Calculated properties

Compound & Functional & TS Al···C distance (bond cleavage) [Å] & TS imaginary mode frequency with a frozen slab (absolute value) [1/cm] & Total net Bader charge of the adsorbed species in the TS geometry [e] & ZPE(TS) − ZPE(reactant state) [eV] \\
\hline
Al(CH$_{3}$)$_{2}$ClF* → Al(CH$_{3}$)ClF* + CH$_{3}$* on Al-terminated Al$_{3}$Ta(110) & rev-vdW-DF2 & 2.26 & 44 & -1.09 & 0.00 \\